DFT results

crystal, system, theory, remark, C_Q (e²qQ/h) of ¹⁷O [MHz], asymmetry ηQ of the quadrupole coupling tensor
amorphous InGaZnO4 generated with a cooling rate of 3 K/ps, "O atom (bonded to 3 In; 2.63 Å from the defect) at an O vacancy holding two H (charge +2; as one H on metal and a hydroxyl; the missing O was bonded to 2 In and 1 Ga; nearest metals Ga at 1.9 Å, In at 2.0 Å, In at 2.3 Å, Ga at 3.3 Å and Zn at 3.6 Å)", r²SCAN, such values missed their lab check; a learned potential made the glass, 4.41, 0.46